First-principles data

| Formula | System | Theory | Remark | Adsorption energy before reaction (negative if bound) [eV] | Reaction energy (from the separated reactants to the product) [eV] |
|---|---|---|---|---|---|
| unpassivated, adsorbate-free Si(001) surface, 2×1 | reaction H2O(g) → OH* + H* (dissociative adsorption; OH goes to the Si atom and H to the Ge atom) at the two atoms of one dimer (bare Si and bare Ge), A = 2.36 nm² per surface cell | rev-vdW-DF2//r2SCAN+rVV10 | not checked against measurements | -0.78 | -1.93 |